HSE06 ΔSCF on r2SCAN+rVV10 geometries run on bare amorphous InGaZnO4, surface Ga atom (bonded to 3 O, and to Co of the adsorbate; 1.9 Å below the adsorbate-free surface's top heavy atom) beside intact adsorbed CoCp(CO)2, coverage 0.86 per nm² (remark: its lab check passed, but had no case like this; one small patch, and a learned potential made the glass; its calibration, in a metal, may not carry over; a bond of the surface opens) finished: core-level Ga 2p3/2 binding energy (from the vacuum level of the adsorbate-free surface, calibrated to one measured line) = 1122.65 eV
HSE06 ΔSCF on r2SCAN+rVV10 geometries run on (0001) surface of GaN with three fluorine atoms for every four outermost gallium atoms, surface Ga atom (bonded to 3 N and F; 1.8 Å below the surface's top heavy atom; one of 6 alike) (remark: its lab check passed, but had no case like this; the slab has an unscreened polarization field; its calibration, in a metal, may not carry over) finished: core-level Ga 2p3/2 binding energy (from the vacuum level, calibrated to one measured line) = 1124.71 eV